First-principles data

## RhTi4N3 [P6_3/mmc], partner: Ti(0001), face: (0 0 1)
a learned potential, on a structure that it relaxed and DFT didn't results
MLIP work of adhesion W_ad with Ti(0001) (MLIP-relaxed structure, no DFT relaxation): 4.92 J/m²
MLIP wetting ratio with Ti(0001) (MLIP-relaxed structure, no DFT relaxation): 1.04